Calculated properties

cubic TiMnCo4 (F-43m, No. 216)
functional: r²SCAN
remark: doubtful
mean density of states in a window of roughly ±0.2 eV centred on EF: 0.959 states/eV per atom
DOS spin polarization near EF: -56.11 %
maximum local spin moment: 3.730 Bohr magnetons

triclinic C10H24Cu2N4O8 (P-1, No. 2)
functional: LDA+U
remark: not the ground state; doubtful
effective mass of electrons: 4.68 m_e

LuCu2O4 (I41/a), +2% uniaxial strain along [001], other dimensions held
functional: r²SCAN
net magnetization: 0.14 μB per atom

tetragonal Sc2CoAl4Ge2 (I4/mmm, No. 139)
functional: HSE06
computed band gap: 0.00 eV